Simulation summary

compound  space group  case  functional  remark  result
Al<sub>2</sub>CS  #122  -  r2SCAN+D3(BJ)  -  volume 15 A^3/atom
Ga<sub>2</sub>Zn<sub>2</sub>MgSr  #164  -  DFT-PBEsol  -  minimum optical phonon frequency ω<sub>min</sub> at the Γ point (imaginary modes negative) 62.99 cm^-1; basal-plane resistivity due to electron-phonon scattering at 300 K 16.92 μΩ-cm; ρ<sub>ph</sub>(300 K) along c 26.08 μΩ-cm; electron-phonon interaction constant lambda 0.433; mean free path l<sub>e</sub> of conduction electrons at 300 K 8.506 nm
calcium gallate  #63  lattice parameters set to CaIn<sub>2</sub>O<sub>4</sub> values  DFT-HSE06  -  calculated electronic band gap 2.8 eV
ordered Cd<sub>0.8</sub>Mg<sub>0.2</sub>Se<sub>0.4</sub>Te<sub>0.6</sub>  #160  -  PET-MAD-S 1.6+D3(BJ) (machine-learned potential)  -  minimum optical phonon frequency ω<sub>min</sub> at the Γ point (imaginary modes negative) 21.74 cm^-1; κ<sub>l</sub>,avg (300 K) 3.127 W/m-K; lattice thermal conductivity perpendicular to the c axis at 300 K 3.409 W/m-K; directionally averaged lattice thermal conductivity at 300 K without isotope scattering 3.179 W/m-K
ordered BeCd<sub>0.5</sub>Hg<sub>0.5</sub>Se<sub>2</sub>  #82  -  DFT-PBEsol  -  orientationally averaged effective hole mass (harmonic average) 0.327 m0; Voigt–Reuss–Hill shear modulus 28.86 GPa; isotropic Young's modulus in the Voigt–Reuss–Hill (VRH) scheme 75.27 GPa; c<sub>11</sub> 94.37 GPa; c<sub>12</sub> 53.52 GPa
In<sub>2</sub>Zn  #140  -  r2SCAN+SOC  -  ΔH<sub>f</sub> 0.0 eV atom⁻¹
Pd5Pt  P4/mmm  -  MACE-MPA-0 (machine-learned potential)  -  minimum optical phonon frequency ω<sub>min</sub> at the Γ point (imaginary modes negative) 62.06 cm^-1
RhSc<sub>6</sub>P<sub>2</sub>  #189  -  DFT-PBEsol  without LO-TO splitting  maximum zone-center phonon frequency (no LO-TO splitting) 289 cm^-1
Ag<sub>2</sub>Cs<sub>3</sub>Cl  #123  -  TASK  -  calculated lowest direct band-gap energy E<sub>dir</sub> 2.071 eV
ordered K<sub>1.5</sub>Rb<sub>0.5</sub>AgBi  #6  -  LC-ωPBE  -  volume 36 A^3/atom
TlZnSr<sub>4</sub>  #123  -  DFT (LDA)  -  electronic DOS in a window of about ±0.2 eV centered on the Fermi energy 0.815 states/eV per atom
Ge<sub>3</sub>Si<sub>6</sub>C  #8  +1.5% strain applied along the [001] axis  DFT-r2SCAN  -  energy relative to the unstrained structure 2.716 meV atom⁻¹; uniaxial stress (tension positive) 3.078 GPa
Cu<sub>2</sub>RhMg<sub>3</sub>  #123  -  DFT-PBEsol  -  bulk elastic modulus 89 GPa
NiCu<sub>3</sub>  #221  -  DFT-r2SCAN  -  electronic DOS in a window of about ±0.2 eV centered on the Fermi energy 0.521 states/eV per atom; average v<sub>F</sub> 4.486 10⁵ m/s; Voigt–Reuss–Hill shear modulus 57.24 GPa; isotropic Young's modulus in the Voigt–Reuss–Hill (VRH) scheme 155.1 GPa; c<sub>11</sub> 214.5 GPa; c<sub>12</sub> 159.2 GPa
CaCAs2  R-3m  -  MS2  -  electron effective mass m* 0.84 m0
RbNa2As  Fm-3m  -  r2SCANh  -  calculated electronic band gap 1.6 eV
Sn<sub>2</sub>CaSb  #123  -  DFT (LDA)  -  ΔH<sub>f</sub> -0.5 eV atom⁻¹
cesium alanate  #216  -  DFT-HSE06  -  calculated electronic band gap 5.7 eV
Ru<sub>6</sub>Ti<sub>2</sub>B  #225  -  DFT-HSE06  -  volume 13 A^3/atom
PtMn<sub>2</sub>W  #123  +1.6% uniaxial deformation along [110], cell otherwise fixed  DFT (LDA)  -  electronic DOS in a window of about ±0.2 eV centered on the Fermi energy 0.946 states/eV per atom; average v<sub>F</sub> 3.374 10⁵ m/s; spin polarisation in the vicinity of the Fermi level -15.51 %; maximum atom-resolved spin moment 0.856 μB; energy relative to the unstrained structure 5.360 meV atom⁻¹; uniaxial stress (tension positive) 8.600 GPa
TaZrVN3  P3  -  DFT-PBEsol  -  bulk resistivity at room temperature 44 μΩ-cm
Pb<sub>5</sub>SrTe<sub>6</sub>  #12  (010) biaxial strain, ε = +4.5%  DFT-r2SCAN  -  distance from strontium to the furthest atom in its first coordination sphere 3.475 Å; strain perpendicular to the (010) plane -3.011 %
AlGa<sub>2</sub>BAs<sub>4</sub>  #160  -  PET-MAD-S 1.6 (machine-learned potential)  -  volume 20 A^3/atom
manganese germanium nitride  #194  -  DFT-r2SCAN  -  volume 11 A^3/atom